DFT results

According to RPA on RPBE's orbitals, for r2SCAN's lowest face, Ir2BeSi (Fm-3m) has a surface energy by the RPA of 1.91 J/m².